Calculated properties

## BaAu [Pnma], (210) facet
r²SCAN results
workfunction: 2.37 eV

## MgRhSb [F-43m], (110) facet
PBEsol results
workfunction: 4.18 eV

## Sc5Co [Cmcm], (001) facet
r²SCAN results
workfunction: 3.19 eV

## Nb4FeP [P4/mcc], (101) surface, no spin
PBEsol results
workfunction: 4.25 eV

## Fe4Ni [I4/m], (001) facet
r²SCAN results
workfunction: 3.89 eV

## ZrVMo [Imma], (010) facet
r²SCAN results
workfunction: 3.88 eV

## CuSbSe [Pmn21], (110) facet
r²SCAN+rVV10 results
workfunction: 4.73 eV

## HfZr5N6 [P63/mcm], (11-20) facet
r²SCAN results
workfunction: 3.11 eV

## Hf2NiP [P21/m], (100) surface, no spin
r²SCAN results
workfunction: 4.26 eV

## ThCo2Sn2 [P4/nmm], (103) facet
r²SCAN results
workfunction: 4.18 eV

## SrCo4B4 [P42/n], (100) facet
r²SCAN results
workfunction: 2.54 eV

## SrZnSn2 [P21/m], (111) facet
r²SCAN results
workfunction: 3.80 eV

## Co2GaAl [Fm-3m], (211) facet
r²SCAN results
workfunction: 4.39 eV

## ZrMn6GaGe5 [P-6m2], (0001) facet
r²SCAN results
workfunction: 5.04 eV

## Zr2NiAl3 [R-3m], (20-25) facet, spin-unpolarized
PBEsol results
workfunction: 3.97 eV

## A15 V3Ir, (221) facet
r²SCAN results
workfunction: 4.11 eV

## La2Os [Pnma], (001) facet
r²SCAN results
workfunction: 2.41 eV

## Sc5AlSe4 [I4/m], (310) facet
r²SCAN results
workfunction: 3.43 eV

## V2PdN [P63/mmc], (10-10) facet
r²SCAN results
workfunction: 4.23 eV

## GdGaSn2 [P4/mmm], (110) facet
r²SCAN results
workfunction: 4.04 eV

## TiW7 [P4/mmm], (113) facet
r²SCAN results
workfunction: 4.42 eV

## Hf4GaN2 [Cmcm], (023) facet
r²SCAN results
workfunction: 3.55 eV

## SrAg2Ge2 [I4/mmm], (101) facet
r²SCAN results
workfunction: 2.61 eV

## Pb8Te [I4/mmm], (210) facet
r²SCAN results
workfunction: 4.04 eV

## 2H Cu3Al martensite, (102) facet
r²SCAN results
workfunction: 4.77 eV

## BaPt2As2 [P4/nmm], (112) surface
r²SCAN results
workfunction: 3.63 eV

## RhPt3 [I4/mmm], (112) facet
r²SCAN results
workfunction: 5.52 eV

## SmPt2Si2 [P4/nmm], (201) facet
r²SCAN results
workfunction: 3.66 eV

## Zr3AlO [Cmcm], (010) facet
r²SCAN results
workfunction: 3.43 eV

## Ti5S8 [C2/m], (11-1) facet
r²SCAN results
workfunction: 4.76 eV

## NdVGe3 [P63/mmc], (11-20) facet
r²SCAN results
workfunction: 4.44 eV

## Sc3GeN2 [P63/mmc], (10-10) facet
r²SCAN+rVV10 results
workfunction: 3.01 eV